First-principles data

Formula & System & Method & Remark & Initial-state contribution to the mean oxygen 1s binding-energy shift from the same atoms in the absence of the defect [eV] \\
\hline
low-density a-InGaZnO₄ (ρ = 5.24 g/cm³) & 11 O atoms (those within 4 Å of the defect) at interstitial H (charge -1; as H on metal; nearest metals In at 1.8 Å, In at 2.8 Å, Ga at 3.0 Å, Zn at 3.2 Å and In at 3.3 Å) & r2SCAN & not checked against measurements; a learned potential made the glass; usually not the lowest form at this charge; includes a lasting rearrangement of the glass; without the cell's charged background, about 0.2 eV higher per unit of positive charge & -0.04 \\